Computed values

trigonal Hf2ZrSe2Te4 in P3m1, no. 156, neutral Te vacancy (VTe) (site 2 of 4), periodic cell with 36 atoms; N12; mean density of states in a window of roughly ±0.4 eV centred on E_F 0.358 states/eV per atom
rhombohedral perovskite LaCuO3, Ca replacing La (CaLa), on 1 of 8 sublattice sites; DFT-r2SCAN; a 5.461 angstrom; c 13.15 angstrom; doped-site bond distance d_avg, averaged over the 9 nearest neighbours 2.649 angstrom; relative change in volume per atom -1.059 %